DFT results

vacuum-separated HfO<sub>2</sub> (100) slab containing 8 cation planes and constructed from the tetragonal structure (space group P42/nmc), Miller indices refer to a 3.6 × 3.6 × 5.2 Å cell, 2×1 supercell, clean surfaces | LDA on r2SCAN+rVV10 geometries (remark: not checked against measurements; the film left that phase as it relaxed, and what it became depends on the search) | surface excess energy per unit area relative to the parent crystal, averaged over both sides: 1.493 J/m² | E<sub>rel</sub> (reference: bulk monoclinic P21/c): 543.0 meV per cation | abs(E<sub>vac</sub>(top face) − E<sub>vac</sub>(bottom face)): 0.00 eV